1. bare Ge(111), with adatoms and rest atoms (2×2), etch step NF3(g) → F (on 1 Ge) + NF2 (near the surface, with no covalent bond to it) (NF3 breaking its N-F bond), 1.66 nm² surface cell: r2SCAN+rVV10 (remark: not checked against measurements) adsorption energy before reaction (negative if bound) -0.23 eV
2. Si(111) capped by a monolayer of H, one on each topmost Si, etch step (*Si)GeH(OH)2 + H2O(g) → *SiH + GeH(OH)3(g) (H2O breaking the last Ge-Si back bond), 1.15 nm² surface cell: RPBE//r2SCAN+rVV10 (remark: not checked against measurements) adsorption energy before reaction (negative if bound) -0.10 eV, energy change of reaction, separated reactants to products after desorption -0.14 eV, reaction energy before product desorption, relative to the separated reactants 0.00 eV, E$_{des}$(product) -0.14 eV
3. clean Si-terminated Ge(001)-(2×1), reaction SiH4(g) → SiH3* + H* (dissociative adsorption) at the two atoms of one dimer (bare Si and bare Si), 2.56 nm² surface cell: rev-vdW-DF2//r2SCAN+rVV10 (remark: not checked against measurements) adsorption energy before reaction (negative if bound) -0.30 eV, reaction energy from separated reactants to product -1.91 eV
4. 4H-SiC(0001) with single-bilayer steps and hydrogen passivation everywhere but the reaction site, reaction GeH4(g) → GeH3* + H* (dissociative adsorption; GeH3 goes to the C atom and H to the Si atom) at an atom of a step's edge and a top atom bonded to it (bare C and bare Si), 2.62 nm² surface cell: HSE06-D3(BJ)//r2SCAN+rVV10 (remark: not checked against measurements) adsorption energy before reaction (negative if bound) -0.60 eV, reaction energy from separated reactants to product -2.70 eV, reaction energy relative to the separated reactants, product at the best site found -3.26 eV
5. amorphous SiO2 with 4.1 F per nm², etch step (*O)2SiF2 + FNO(g) → (*O)SiF3 + *ONO (FNO breaking the Si-O back bond), at the Si that starts bonded to F at 1.56, F at 1.58, O at 1.60 and O at 1.61 Å, whose 1.61 Å bond breaks, 1.45 nm² cell: RPBE//r2SCAN+rVV10 (remark: not checked against measurements; one patch of a glass that a learned potential made; one site of one small amorphous model; the surface is metastable, as it has a lower form) reactant adsorption energy (negative if bound) 0.16 eV, product energy relative to the separated reactants 0.47 eV, reaction energy at the most favourable site found (product relative to separated reactants) 0.25 eV
6. OH-terminated α-Al$_{2}$O$_{3}$(0001) (hydroxylated, 15.3 bridging groups per nm²), etch step *Al + *OH + HF(g) → *Al-F + H2O(g) (HF turning OH into H2O), 1.37 nm² surface cell: r2SCAN+rVV10 (remark: not checked against measurements) adsorption energy before reaction (negative if bound) -0.95 eV, energy change of reaction, separated reactants to products after desorption -0.68 eV, overall reaction energy at the most favorable site found, separated reactants to separated products -0.74 eV, reaction energy before product desorption, relative to the separated reactants -1.25 eV, E$_{des}$(product) 0.58 eV
7. β-Si$_{3}$N$_{4}$(0001) terminated with 6.0 NH$_{2}$ and 6.0 NH groups per nm², reaction N-H* + Sn(NMe2)4 → N-Sn(NMe2)3* + HNMe2 (first ligand exchange), 1.50 nm² surface cell: ωB97M-V//r2SCAN+rVV10 (remark: not checked against measurements) adsorption energy before reaction (negative if bound) -0.94 eV, energy change on going from the separated reactants to the separated products -0.70 eV, reaction energy from separated reactants to separated products, best site found -0.75 eV, reaction energy ΔE, separated reactants → adsorbed products (before desorption) -0.37 eV
8. Mo(110)-(2×1)-O surface (0.5 ML, threefold hollow sites), reaction ZnEt2 → ZnEt* + Et* (dissociative adsorption), 1.12 nm² surface cell: RPBE//r2SCAN+rVV10 (remark: not checked against measurements) adsorption energy before reaction (negative if bound) 0.48 eV, reaction energy from separated reactants to product -0.23 eV
9. HfF$_{4}$(100) slab with one more HfF$_{4}$ unit, ligand transfer F* + Hhfac → hfac* + HF, which hands hfac to the added Hf atom (originally bonded to 6 F), 1.52 nm² surface cell: r2SCAN+rVV10 (remark: not checked against measurements) adsorption energy before reaction (negative if bound) -1.32 eV, reaction energy before product desorption, relative to the separated reactants -0.85 eV, overall reaction energy for the lowest-energy surface structure found, separated reactants to separated products -0.67 eV
10. amorphous HfO2 with 6.7 OH per nm², etch step HBr(g) → Br (held as an anion, near the surface but with no covalent bond to it) + H (on 1 O) (HBr splitting its H-Br bond, starting over Hf and O), 1.19 nm² cell: rev-vdW-DF2//r2SCAN+rVV10 (remark: not checked against measurements; one patch of a glass that a learned potential made) adsorption energy before reaction (negative if bound) -0.35 eV, reaction energy relative to the separated reactants -1.15 eV
11. bare anatase TiO2(101), etch step *TiF + HF(g) → *TiF-F + H (on 1 O) (HF splitting its H-F bond; once the site has reacted with 1 HF), 1.16 nm² cell: HSE06-D3(BJ)//r2SCAN+rVV10 (remark: not checked against measurements) adsorption energy before reaction (negative if bound) -0.71 eV, reaction energy relative to the separated reactants 0.37 eV
12. bare GaN(10-10), etch step CHF3(g) → CF2 (near the surface, with no covalent bond to it) + F (on 1 Ga) + H (on 1 N) (CHF3 breaking its C-F bond), 0.99 nm² cell: RPBE//r2SCAN+rVV10 (remark: not checked against measurements) reactant adsorption energy (negative if bound) 0.09 eV, product energy relative to the separated reactants 0.28 eV